DFT results

When oxygen vacancy, amorphous InGaZnO4, 3 K/ps cooling (simulation cell of 168 atoms, sample ID 5) is calculated with HSE06 (remark: a learned potential made the glass; not checked against measurements; the RPA puts such levels lower in energy), the +2/0 transition level depth below the conduction band edge, from the global-minimum site of each charge state is -0.21 eV.